## dissociation of an isolated TiH₂F molecule into TiHF and H⁻ upon capture of a free electron
CCSD(T)//ωB97X-D3(BJ) results
remark: not checked against measurements
reaction threshold energy from thermochemistry at 0 K: 2.07 eV